Calculated properties

crystal	space group	case	method	remark	result
Ru(0001), with a quarter layer of O in hcp hollows (2×2)	-	surface O atom (bonded to 3 Ru, and to Hf of the adsorbate; 0.3 Å above the adsorbate-free surface's top heavy atom) beside reacted Hf(MeCp)2Me(OMe) (split into C13H17HfO (on O) and CH3 (on Ru)), coverage 0.57 per nm²	RPBE ΔSCF on r²SCAN+rVV10 geometries	its lab check passed, but had no case like this; other products may be lower	O 1s binding energy (referenced to the Fermi level, calibrated to one measured line) 530.53 eV
reaction Ni(CH2CHCH2)(Cp)* + H* → Ni(CH2CHCH2)* + CpH* on Al-terminated NiAl(100)	-	-	r²SCAN+rVV10//rev-vdW-DF2	the same calculation in rev-vdW-DF2 missed its lab check; only an estimate, as no saddle converged	activation energy Ea (reference: reactants adsorbed separately) 0.97 eV
[Fe(C₂H₈N₂)(OH)(H₂O)₃]+ (solvent: water)	-	distorted octahedral, quintet, ligand bound by 2 amine N; ligand, in any protonation state: ethylenediamine	ωB97M-V/SMD//B3LYP-D4 with no outer waters	-	IAO partial charge of Fe 1.37 e; intrinsic atomic orbital charge on the ethylenediamine ligand 0.21 e; IAO group charge averaged over the water ligands 0.07 e; IAO partial charge of the OH ligand -0.78 e; charge of the most positive hydrogen atom in the intrinsic atomic orbital basis 0.426 e; Fe atomic spin density 3.75
B3-type GaN with cation-site occupancies of 12.5% Sr and 12.5% Zr	-	cell and ions relaxed to zero stress, single Ga₃₆Sr₆Zr₆N₄₈ SQS cell	DFT-LDA	not checked against measurements; sensitive to the k-mesh or electronic state	energy relative to the wurtzite phase 37.9 meV per formula unit
hafnium dioxide (HfO₂)	Pca2₁, no. 29	La replacing Hf complexed with H at an interstitial site, defect charge +1, electron spin 1/2, point symmetry ~C1	HSE	a lower, rearranged state exists; the electron may be partly the host's own	N↑ − N↓ summed over all H atoms 0.00 electrons; N↑ − N↓ summed over all Hf atoms -0.02 electrons; N↑ − N↓ summed over all La atoms 0.03 electrons; N↑ − N↓ summed over all O atoms 0.99 electrons
diamond (carbon)	-	Mg–vacancy pair, charge -2, spin 1, about D3d symmetry, nucleus: C with 4 C at 1.53 to 1.55 Å, 2.43 Å from the atom with the most spin, mean of 6 alike	PBEsol on HSE06 geometries	-	¹³C isotropic hyperfine parameter a_iso 6.29 MHz; anisotropic ¹³C HFC A_aniso (A∥ = A_iso + 2A_aniso) 1.05 MHz; Voronoi spin population of the atom 0.015 electrons
TiC(100)-supported Al_4 cluster (bare support)	-	most stable cluster geometry obtained, surface reaction not included	r²SCAN+rVV10	this method missed its lab check	average adatom–adatom binding energy per atom of the cluster, isolated-adatom reference (positive = attractive) 0.89 eV; ΔE for detaching one adatom to infinite separation on the surface 2.06 eV; E_f/atom, referenced to the bulk metal -0.02 eV; mean adsorption energy per atom relative to free atoms (positive = exothermic) 3.76 eV; splitting energy into 2-atom + 2-atom adsorbed clusters 2.54 eV
zinc-blende gallium(III) arsenide	-	Pd replacing Ga, overall spin moment 3 μB when the defect charge is 0, 2 μB when it is -1	DD-r²SCAN	the spin is unsure; such values missed their lab check	Franck–Condon shift dFC in charge state 0, from the geometry of charge state -1 0.14 eV; S (q = 0, from the q = -1 geometry) 11; effective phonon energy ħΩ in charge state 0, along the 0/-1 configuration coordinate 12 meV; Franck–Condon shift dFC in charge state -1, from the geometry of charge state 0 0.14 eV; S (q = -1, from the q = 0 geometry) 11; effective phonon energy ħΩ in charge state -1, along the 0/-1 configuration coordinate 12 meV